Computed values

formula; system; method; remark; result
NH3* + Cl* → NH2* + HCl* over Ir(111) at an Cl precoverage of 7.8 per nm²; 1.03 nm² surface supercell; harmonic transition-state theory on RPBE//rev-vdW-DF2; "the layer rearranges into a higher form than its reference, and a lower one may exist; the barrier may be too high, as the path starts above the reactants' lowest state; the search may have missed a lower arrangement of the layer"; "log10 k_fwd (s⁻¹ per site, unit coverages) at 200 °C 3.4; log10 k_fwd (s⁻¹ per site, unit coverages) at 300 °C 5.5; log10 k_fwd (s⁻¹ per site, unit coverages) at 400 °C 7.0; log10 of the site-normalized backward rate constant in s⁻¹ at unit coverages, 300 °C 11.9"
reaction Ru(Me-amd)2(CO)2* + H* → Ru(Me-amd)(CO)2* + HMe-amd* on Ru(0001); HMe-amd: N,N'-dimethylacetamidine, Me-amd: N,N'-dimethylacetamidinate; harmonic transition-state theory on rev-vdW-DF2; "this method missed its lab check on barriers; the saddle is only one stage's, and another may be higher; the barrier may be far too high, as the path may not begin at the reactant's lowest pose; DFT didn't follow the whole path"; "log10 k_fwd (s⁻¹ per site, unit coverages) at 200 °C -3.9; log10 k_fwd (s⁻¹ per site, unit coverages) at 300 °C -0.5; log10 k_fwd (s⁻¹ per site, unit coverages) at 400 °C 1.9"
the reaction Rh(EtCp)(chd)* → Rh(cyclo[CH2CHCHCHCHCH])(EtCp)* + H* on Rh(111) precovered with 1.3 (EtCp) per nm²; 1.57 nm² cell, chd: 1,3-cyclohexadiene; harmonic transition-state theory on r²SCAN+rVV10//rev-vdW-DF2; "the same calculation in rev-vdW-DF2 missed its lab check on clean surfaces' barriers; the slab's lower magnetic state isn't used; may be too fast, as any rise to the separated fragments isn't counted"; "log10 k_fwd (s⁻¹) at 200 °C 5.7; log10 k_fwd (s⁻¹) at 300 °C 6.9; log10 k_fwd (s⁻¹) at 400 °C 7.7"